| Crystal | System | Method | Remark | Change in the site-averaged electrostatic potential difference (PtS2 minus polar layer) [V] |
|---|---|---|---|---|
| polar α-In2Se3-type monolayer Ga2Te3 covered with a monolayer of PtS2 | 2×2 on √3×√3R30° cells, polar layer strained, change on switching the dipole from away from PtS2 to toward it | rev-vdW-DF2 with spin-orbit coupling | not checked against measurements; rough, as the gap is nearly or fully closed | 0.530 |